First-principles data

When Ga4Bi2AsSb (P3m1) is calculated with MACE-MPA-0 (machine-learned potential), the heat of formation is -0.09 eV/atom.

We ran vdW-DF3-opt1 on Sn2SSeTe2 (C2, no. 5) and found that its heat of formation is -0.21 eV/atom.

When InGeAlTe3 (P3m1, no. 156) is calculated with SevenNet-0 (machine-learned potential), the heat of formation is -0.25 eV/atom.

We ran DFT-PBEsol on tricopper arsenide (P6_322, no. 182) and found that its heat of formation is 0.21 eV/atom. Measurements on Cu3As (phase not stated) find a formation enthalpy of -2.8 kcal/mol (298 K).

We ran DFT-HSE06 on Be2HgZnTe4 (P3m1, no. 156) and found that its heat of formation is -0.39 eV/atom.

When TlAlO2 (P63/mmc) is calculated with DFT-HSE06 (remark: doubtful: it includes the strain energy of another functional's geometry), the heat of formation is -1.98 eV/atom.

We ran r²SCAN+SOC on La2GaAl2Ge (P-6m2, no. 187) (remark: doubtful: it includes the strain energy of another functional's geometry) and found that its heat of formation is -0.76 eV/atom.

We ran MACE-MPA-0 (machine-learned potential) on Co3NiRu4 (Im-3m) and found that its heat of formation is 0.32 eV/atom.

We ran DFT (LDA) on CdHgSTe (R3m) (remark: doubtful: it includes the strain energy of another functional's geometry) and found that its heat of formation is -0.31 eV/atom.

When ZnCd3Se2Te2 (Cmm2) is calculated with DFT-r2SCAN, the heat of formation is -0.65 eV/atom.

We ran DFT-PBEsol on In2Al2P3Sb (Amm2, no. 38) and found that its heat of formation is -0.25 eV/atom.

We ran DFT-r2SCAN on HfZrCSe (P6_3mc, no. 186) and found that its heat of formation is -1.38 eV/atom.

We ran DFT (LDA) on In3GaAs4 (Amm2) (remark: doubtful: it includes the strain energy of another functional's geometry) and found that its heat of formation is -0.21 eV/atom.

When Ir4Bi4Se3S (R3, no. 146) is calculated with WC (remark: doubtful: it includes the strain energy of another functional's geometry), the heat of formation is -0.29 eV/atom.

We ran BEEF-vdW on ScPtIn (P-62m, no. 189) and found that its heat of formation is -0.85 eV/atom.

We ran optB86b-vdW on Ru2GeGa (P4/mmm, no. 123) and found that its heat of formation is -0.29 eV/atom.